First-principles data

With GGA-PBEsol, we obtain for the WZ InAs (10-10) surface (film thickness 11.2 Å) a mean distance to the nearest neighbour of 2.606 Å, a distance between the film's outermost nuclei of 9.305 Å and a shortest distance between two atoms of 2.553 Å.
With PBE+D3(BJ), we obtain for a freestanding sheet of Zr2Hf2S5Se3 in Cm, No. 8 (thickness of 2 layers) a mean distance to the nearest neighbour of 2.573 Å, a height between the outermost atoms of 9.209 Å and a mean spacing of the layers of 5.923 Å.
With r²SCAN, we obtain for the Al2NiPt (100) surface in I4/mmm, No. 139 (film thickness 6.2 Å) a mean distance to the nearest neighbour of 2.502 Å, a distance between the film's outermost nuclei of 4.363 Å and a shortest distance between two atoms of 2.410 Å.
With GGA-PBE, we obtain for the epsilon-Ti2N (100) surface in P42/mnm, No. 136 (film thickness 9.9 Å) a mean distance to the nearest neighbour of 2.054 Å, a distance between the film's outermost nuclei of 8.881 Å and a shortest distance between two atoms of 1.977 Å.